First-principles data

At the G0W0@ωB97X-D3(BJ)//ωB97X-D3(BJ) level, gaseous MoCl3(OEt) (name: trichloro(ethoxo)molybdenum) (remark: not checked against measurements) shows an ionization energy of occupied level 7, counted from the highest, degenerate levels grouped of 12.3 eV, an ionization energy of occupied level 8, counted from the highest, degenerate levels grouped of 12.4 eV, an ionization energy of occupied level 9, counted from the highest, degenerate levels grouped of 12.7 eV, an ionization energy of occupied level 10, counted from the highest, degenerate levels grouped of 12.7 eV, an ionization energy of occupied level 11, counted from the highest, degenerate levels grouped of 12.8 eV and an ionization energy of occupied level 12, counted from the highest, degenerate levels grouped of 13.3 eV.

At the G0W0@ωB97X-D3(BJ)//ωB97X-D3(BJ) level, gaseous FeI (name: iron monoiodide) (remark: not checked against measurements; a ground state's spin is unsure) shows an ionization energy of occupied level 7, counted from the highest, degenerate levels grouped of 14.4 eV, an ionization energy of occupied level 8, counted from the highest, degenerate levels grouped of 15.0 eV, an ionization energy of occupied level 9, counted from the highest, degenerate levels grouped of 20.3 eV and an ionization energy of occupied level 10, counted from the highest, degenerate levels grouped of 20.6 eV.

According to G0W0@ωB97X-D3(BJ)//ωB97X-D3(BJ), gaseous CoCl(CO) (name: carbonylchlorocobalt) (remark: not checked against measurements) has an ionization energy of occupied level 7, counted from the highest, degenerate levels grouped of 11.6 eV, an ionization energy of occupied level 8, counted from the highest, degenerate levels grouped of 11.8 eV, an ionization energy of occupied level 9, counted from the highest, degenerate levels grouped of 12.0 eV, an ionization energy of occupied level 10, counted from the highest, degenerate levels grouped of 12.0 eV, an ionization energy of occupied level 11, counted from the highest, degenerate levels grouped of 16.9 eV and an ionization energy of occupied level 12, counted from the highest, degenerate levels grouped of 17.0 eV.

At the G0W0@ωB97X-D3(BJ)//ωB97X-D3(BJ) level, gaseous OsF3 (name: osmium trifluoride) (remark: not checked against measurements) shows an ionization energy of occupied level 7, counted from the highest, degenerate levels grouped of 15.3 eV, an ionization energy of occupied level 8, counted from the highest, degenerate levels grouped of 15.4 eV, an ionization energy of occupied level 9, counted from the highest, degenerate levels grouped of 15.8 eV, an ionization energy of occupied level 10, counted from the highest, degenerate levels grouped of 16.0 eV, an ionization energy of occupied level 11, counted from the highest, degenerate levels grouped of 16.2 eV and an ionization energy of occupied level 12, counted from the highest, degenerate levels grouped of 16.4 eV.

At the G0W0@ωB97X-D3(BJ)//ωB97X-D3(BJ) level, gaseous GaMe(SH) (name: methyl(sulfanyl)gallium) (remark: not checked against measurements) shows an ionization energy of occupied level 7, counted from the highest, degenerate levels grouped of 14.2 eV, an ionization energy of occupied level 8, counted from the highest, degenerate levels grouped of 14.4 eV, an ionization energy of occupied level 9, counted from the highest, degenerate levels grouped of 14.6 eV, an ionization energy of occupied level 10, counted from the highest, degenerate levels grouped of 22.1 eV, an ionization energy of occupied level 11, counted from the highest, degenerate levels grouped of 22.2 eV and an ionization energy of occupied level 12, counted from the highest, degenerate levels grouped of 26.2 eV.

According to G0W0@ωB97X-D3(BJ)//ωB97X-D3(BJ), gaseous SiHClI (name: chloroiodosilyl radical) (remark: not checked against measurements) has an ionization energy of occupied level 7, counted from the highest, degenerate levels grouped of 13.1 eV, an ionization energy of occupied level 8, counted from the highest, degenerate levels grouped of 13.3 eV, an ionization energy of occupied level 9, counted from the highest, degenerate levels grouped of 13.9 eV, an ionization energy of occupied level 10, counted from the highest, degenerate levels grouped of 14.2 eV, an ionization energy of occupied level 11, counted from the highest, degenerate levels grouped of 17.1 eV and an ionization energy of occupied level 12, counted from the highest, degenerate levels grouped of 17.6 eV.

At the G0W0@ωB97X-D3(BJ)//ωB97X-D3(BJ) level, gaseous GeHF2 (name: difluorogermyl radical) (remark: not checked against measurements) shows an ionization energy of occupied level 7, counted from the highest, degenerate levels grouped of 15.8 eV, an ionization energy of occupied level 8, counted from the highest, degenerate levels grouped of 16.1 eV, an ionization energy of occupied level 9, counted from the highest, degenerate levels grouped of 16.4 eV, an ionization energy of occupied level 10, counted from the highest, degenerate levels grouped of 19.2 eV, an ionization energy of occupied level 11, counted from the highest, degenerate levels grouped of 19.7 eV and an ionization energy of occupied level 12, counted from the highest, degenerate levels grouped of 36.3 eV.

According to G0W0@ωB97X-D3(BJ)//ωB97X-D3(BJ), gaseous VOCl (name: chlorooxovanadium) (remark: not checked against measurements) has an ionization energy of occupied level 7, counted from the highest, degenerate levels grouped of 13.5 eV, an ionization energy of occupied level 8, counted from the highest, degenerate levels grouped of 23.9 eV and an ionization energy of occupied level 9, counted from the highest, degenerate levels grouped of 28.0 eV.

At the G0W0@ωB97X-D3(BJ)//ωB97X-D3(BJ) level, gaseous AsOF3 (name: trifluorooxoarsenic) (remark: not checked against measurements) shows an ionization energy of occupied level 7, counted from the highest, degenerate levels grouped of 22.8 eV, an ionization energy of occupied level 8, counted from the highest, degenerate levels grouped of 31.2 eV, an ionization energy of occupied level 9, counted from the highest, degenerate levels grouped of 38.8 eV and an ionization energy of occupied level 10, counted from the highest, degenerate levels grouped of 39.9 eV.

At the G0W0@ωB97X-D3(BJ)//ωB97X-D3(BJ) level, gaseous AlMe(NMe2) (name: (dimethylamido)(methyl)aluminium) (remark: not checked against measurements) shows an ionization energy of occupied level 7, counted from the highest, degenerate levels grouped of 13.0 eV, an ionization energy of occupied level 8, counted from the highest, degenerate levels grouped of 13.8 eV, an ionization energy of occupied level 9, counted from the highest, degenerate levels grouped of 15.0 eV, an ionization energy of occupied level 10, counted from the highest, degenerate levels grouped of 15.4 eV, an ionization energy of occupied level 11, counted from the highest, degenerate levels grouped of 16.0 eV and an ionization energy of occupied level 12, counted from the highest, degenerate levels grouped of 20.1 eV.

According to G0W0@ωB97X-D3(BJ)//ωB97X-D3(BJ), gaseous Rh(hfac)(cod) (name: (1,5-cyclooctadiene)(hexafluoroacetylacetonato)rhodium) (remark: not checked against measurements) has an ionization energy of occupied level 7, counted from the highest, degenerate levels grouped of 10.1 eV, an ionization energy of occupied level 8, counted from the highest, degenerate levels grouped of 11.3 eV, an ionization energy of occupied level 9, counted from the highest, degenerate levels grouped of 11.8 eV, an ionization energy of occupied level 10, counted from the highest, degenerate levels grouped of 12.0 eV, an ionization energy of occupied level 11, counted from the highest, degenerate levels grouped of 12.7 eV and an ionization energy of occupied level 12, counted from the highest, degenerate levels grouped of 12.9 eV.

At the G0W0@ωB97X-D3(BJ)//ωB97X-D3(BJ) level, gaseous ReS2 (name: rhenium disulfide) (remark: not checked against measurements) shows an ionization energy of occupied level 7, counted from the highest, degenerate levels grouped of 10.8 eV, an ionization energy of occupied level 8, counted from the highest, degenerate levels grouped of 11.4 eV, an ionization energy of occupied level 9, counted from the highest, degenerate levels grouped of 11.5 eV, an ionization energy of occupied level 10, counted from the highest, degenerate levels grouped of 11.6 eV, an ionization energy of occupied level 11, counted from the highest, degenerate levels grouped of 11.9 eV and an ionization energy of occupied level 12, counted from the highest, degenerate levels grouped of 12.1 eV.

At the G0W0@ωB97X-D3(BJ)//ωB97X-D3(BJ) level, gaseous Cu(OH)(dmap) (name: (1-dimethylamino-2-propoxo)(hydroxo)copper) (remark: not checked against measurements) shows an ionization energy of occupied level 7, counted from the highest, degenerate levels grouped of 10.4 eV, an ionization energy of occupied level 8, counted from the highest, degenerate levels grouped of 10.8 eV, an ionization energy of occupied level 9, counted from the highest, degenerate levels grouped of 10.9 eV, an ionization energy of occupied level 10, counted from the highest, degenerate levels grouped of 11.7 eV, an ionization energy of occupied level 11, counted from the highest, degenerate levels grouped of 11.7 eV and an ionization energy of occupied level 12, counted from the highest, degenerate levels grouped of 11.8 eV.